DFT results

We ran optB88-vdW//r²SCAN+rVV10 on RuO4 adsorbed on a full inhibitor layer of HCOOH (bound by HCOOH + OH* → CHO2* + H2O; 1.4 per nm²), less one molecule per cell, on SiOCH, modeled as methylated amorphous SiO₂ with 2.8 Si-CH₃ and 1.4 OH per nm² (A = 1.45 nm² per cell) (remark: not checked against measurements; one patch of a glass that a learned potential made; the slab may have a lower form) and found that its adsorption energy of the intact molecule, negative when bound is -0.66 eV.